DFT results

At the RPBE-D3(0) on r2SCAN+rVV10 geometries level, one F atom on free-standing monolayer 1H-MoS2 with O in place of one S of the upper face (remark: barely checked against measurements) shows a binding energy (at its deepest site, against the free atom, positive if bound) of 1.43 eV and an energy relative to ½ F2 (at its deepest site) of -0.46 eV.
At the transition-state theory on rev-vdW-DF2//r2SCAN+rVV10 level, the reaction HfCl4 → HfCl3* + Cl* at a full inhibitor layer of (dimethylamino)trimethylsilane (bound by SiMe3(NMe2) → SiC5H14N* + ½ H2; 1.9 per nm²), less one molecule per cell, on pristine Ru(0001) (A = 1.57 nm², P = 10 Pa) (remark: not checked against measurements; with estimated vibrations) shows a Arrhenius activation energy of the reaction from the adsorbed state (250 °C) of 0.72 eV, a log10 of the rate constant of the reaction from the adsorbed state in s⁻¹ (250 °C) of 6.2, a log10 of the reverse rate constant in s⁻¹ (250 °C) of 8.3 and a log10 of the forward rate per site in s⁻¹, ignoring the reverse reaction (250 °C) of 4.1.
According to r2SCAN + Landauer transport, Cu_Sc substitution at the Σ5 (310)[001] STGB in Cu3Au-type Al<sub>3</sub>Sc (solute concentration per unit boundary area: 0.95 nm⁻²) (remark: this method missed its lab check on pure metals' clean boundaries; may not be converged) has a specific resistance added to the clean boundary's of 0.32 fΩ m², a specific resistance of 2.11 fΩ m², a mean electron reflection probability of 54.9 % and a Landauer conductance per area of 0.2608 ×10¹⁵ S/m².
According to harmonic transition-state theory on rev-vdW-DF2, the reaction Ir(C2H4)(Cp)* → Ir(C2H4)* + (Cp)* on Al/Ir-terminated IrAl(110) (remark: this method missed its lab check on barriers) has a log10 of the forward rate constant in s⁻¹ (200 °C) of 5.2, a log10 of the forward rate constant in s⁻¹ (300 °C) of 6.5, a log10 of the forward rate constant in s⁻¹ (400 °C) of 7.5 and a log10 of the backward rate constant in s⁻¹ (300 °C, per site at unit coverages) of 7.0.
At the PBE0-D3(BJ)/SMD//B3LYP-D4 with no outer waters level, the reaction [Cu(NO<sub>3</sub>)(H<sub>2</sub>O)<sub>3</sub>] + NO<sub>3</sub>⁻ ⇌ [Cu(NO<sub>3</sub>)<sub>2</sub>(H<sub>2</sub>O)<sub>2</sub>]⁻ + H<sub>2</sub>O in aqueous solution (ligand, in any protonation state: nitrate) (remark: the same calculation in ωB97M-V/SMD missed its lab check; the method's mean absolute error on like measurements is 8.8 log units) shows a log10 of the binding constant at 25 °C of 0.3.
At the ωB97X-D3(BJ) level, gaseous BMe2(SMe)⁺ (doublet, cation of: (methanethiolato)dimethylborane) shows a B-C distance (center to ligand) of 1.545 Å, a B-S distance of 1.913 Å, a C-B-C angle of 130 degrees and a C-B-S angle of 115 degrees.
According to HSE06 at r2SCAN's lattice, an O vacancy complexed with substitutional C on the O site in β-gallium(III) oxide (charge +2, at a 3-fold site of O and a 4-fold site of O, C1 symmetry, local vibrational mode: the only one) (remark: its lab check passed, but had no case like this; the structure may be metastable in r2SCAN; may lie within the host's longitudinal optical band) has a harmonic wavenumber of 825 cm-1.
At the r2SCAN on r2SCAN+rVV10 geometries level, the reaction Si-H + HF → Si-F + H2 of one molecule with one Si-H bond in hydrogenated amorphous silicon carbide (SiC:H) with 42% H (modelled as Si40C44H60) (at one 1.49 Å bond picked as typical, with the attacked Si bonded to 2 H and 2 C, and the leaving H to 1 Si) (remark: barely checked against measurements; the glass is a bond-switching model; probably about 0.2 eV too low, to judge by coupled cluster on molecules) shows a transition-state energy (relative to the free gas and the empty glass) of 1.43 eV and an activation barrier (from the molecule's lowest state beside the bond) of 1.70 eV.
At the r2SCAN meta-GGA level, an La atom dissolved interstitially in amorphous Ti<sub>37</sub>Al<sub>27</sub>C<sub>36</sub> (relaxation started from the biggest holes in the network, averaged over sites) (remark: a learned potential made the glass) shows a magnetic moment of La (at the easiest hop's saddle) of 0.0 μB and a distance from La to its nearest atom (at the easiest hop's saddle) of 2.60 Å.
According to DFT (PBEsol), interstitial N at the coincidence interface of tetragonal MoSi2(110) with bcc Ta(110) (one solute atom per 1.06 nm², matched at 3:7 surface cells, rotated by 24.7°, Ta strained by 1.4% and -3.1%) (remark: the same calculation in r2SCAN missed its lab check; an idealized interface, with no sites tried inside the Ta; the conductor would break within itself first) has a Rice-Wang change in the work of separation per solute atom (negative if embrittling) (solute on the Ta fracture surface) of -0.83 eV.
According to rev-vdW-DF2, CH3O adsorbed on Si/Ti-terminated Ti5Si3(0001) (remark: the program warned about an electronic state) has a net Bader charge on the adsorbate of -0.71 e, a work function change on adsorption (one adsorbate per 1.44 nm²) of -0.40 eV and a highest harmonic wavenumber of the adsorbate of 2981 cm-1.
At the DFT (PBEsol) level, the band of the antisymmetric C-H stretch of CH3 bonded to N (the lower in wavenumber of 2 such; 5 modes per cell) at the reacting site after the step Si-H* + HfCp(NMe2)3 → Si-Hf(C5H5)(NMe2)2* + HNMe2 on Si(100)-(2×1), with one H on each dimer atom (1.2 nm² cell) (remark: the product may have lower forms) shows a mean length of the stretching bonds of 1.112 Å.
At the PBE0-D3(BJ)//ωB97X-D3(BJ) level, the gas-phase addition MoO2F2 + HCHO → Mo(HCOO)(OH)F2 (remark: not checked against measurements) shows a transition-state enthalpy at 298 K (relative to the separated reactants, singlet path, step 2 of 2) of 161.2 kJ/mol.
At the ωB97M-V/SMD//B3LYP-D4 level, the breaking of the In-As bond in a cluster model of InAs, In(OH)<sub>2</sub>(H<sub>2</sub>O)-AsH<sub>2</sub>, on reaction with H<sub>2</sub>SO<sub>4</sub> in the aqueous phase (route starting with metal binding of the new group, in 1 M pre-associated etchant with 3 extra explicit solvent waters) (remark: this method missed its lab check; the metal has fewer neighbors than in many solids, so may react far more easily than its film; the metal may hold too few waters; ωB97M-V's barriers on metals are below measured ones) shows a gas-phase electronic part of the Gibbs energy barrier at 25 °C of 145.0 kJ/mol, a continuum solvation part of the Gibbs energy barrier at 25 °C of -37.5 kJ/mol, a zero-point part of the Gibbs energy barrier at 25 °C of -14.9 kJ/mol, a thermal enthalpy part of the Gibbs energy barrier at 25 °C of -1.9 kJ/mol and an entropic (-TΔS) part of the Gibbs energy barrier at 25 °C of 3.9 kJ/mol.
At the TASK on r2SCAN geometries level, B-doped Si<sub>3</sub>Ge (P-4m2, 3.12% of Ge sites substituted, 3.8×10²⁰ cm⁻³) (ordered alloy, neutral dopants in a periodic supercell, undoped r2SCAN lattice parameters, without SOC) (remark: not checked against measurements) shows a number of free holes per dopant of 1.
According to rev-vdW-DF2//r2SCAN+rVV10, the reaction [C4H7O]* + Hf(OtBu)4 → OtBu* + [C4H7O]Hf(OtBu)3* (Hf(OtBu)4 = tetrakis(tert-butoxo)hafnium) at a full inhibitor layer of butanal (bound by butanal → C4H7O* + ½ H2; 4.0 per nm²) on pristine W(110) (1.48 nm² supercell) (remark: not checked against measurements; from a constrained structure, not a true saddle) has a transition-state energy (relative to the separated reactants) of 4.44 eV and an activation barrier (from the adsorbed state) of 5.04 eV.
At the PBE0-D3(BJ)//ωB97X-D3(BJ) level, the gas-phase ion-pair formation e⁻ + FeCpH(CO)2 → FeCp(CO)2⁺ + H⁻ + e⁻ (remark: not checked against measurements; the double hybrid and the other functionals disagree) shows a thermochemical threshold energy at 0 K of 8.89 eV.
At the r2SCAN meta-GGA level, C on S's site next to a vacancy of S in 2H-MoS2 in P63/mmc (2H polytype, at the measured lattice, charge -2, C3v symmetry, local vibrational mode: the 2nd highest of 2) shows a harmonic wavenumber of 515 cm-1 and a harmonic wavenumber (¹³C in place of ¹²C at the defect's C) of 501 cm-1.
At the CCSD(T)//PBE0-D3(BJ) level, the gas-phase reaction BCl3(OH2) → BCl3 + H2O shows a bond dissociation enthalpy at 298 K of 20.9 kJ/mol.
At the PW6B95-D3(BJ)//ωB97X-D3(BJ) level, the vapor-phase conversion of WF<sub>6</sub> and SiH<sub>3</sub> into WF<sub>5</sub> and SiH<sub>3</sub>F by an abstraction mechanism (remark: the same calculation in ωB97M-V missed its lab check on transition metals' reaction enthalpies; strong spin-orbit coupling is left out) shows a reaction enthalpy at 298 K of -128.6 kJ/mol.
According to HSE06 ΔSCF on r2SCAN+rVV10 geometries, an O atom (in C5MoO5; bonded to C; 5.4 Å above the adsorbate-free surface's top heavy atom) of the adsorbed product of the step Mo(CO)6 → Mo(CO)5* + CO on β-Si3N4(0001) with 6.0 NH2 and 6.0 NH per nm² (coverage 0.67 per nm²) (remark: not checked against measurements; the product may have lower forms) has a core-level O 1s binding-energy shift (relative to O bonded to C in gaseous hexacarbonylmolybdenum) of -3.18 eV.
According to r2SCAN with semicore states, the 24 Ga atoms in amorphous InGaZnO4 (defect-free, quenched sample 2) (remark: such values missed their lab check; a learned potential made the glass) has a mean size of the quadrupole coupling C_Q of ⁷¹Ga (over all) of 19.5 MHz, a mean size of the quadrupole coupling C_Q of ⁷¹Ga (over the 17 bonded to 4 O) of 19.8 MHz and a mean size of the quadrupole coupling C_Q of ⁷¹Ga (over the 7 bonded to 5 O) of 18.9 MHz.
According to ωB97M-V/SMD//B3LYP-D4, the cleavage of the Ge-H bond in GeH(GeH<sub>3</sub>)F-H (Ge cluster model) by aqueous OH⁻ (1 M etchant, 3 more waters treated explicitly, associative channel) (remark: this method missed its lab check; in ωB97M-V/SMD it lies below a neighboring minimum, so is no barrier from that side) has a Gibbs energy of the third transition state relative to the separated reactants (H transfer, 25 °C) of 90.1 kJ/mol.
At the r2SCAN+rVV10 level, H2O adsorbed on α-cristobalite SiO2(101) with 4.9 single silanols per nm² (coverage 0.61 per nm², intact) (remark: this method missed its lab check) shows an adsorption energy (negative if bound) of -0.74 eV.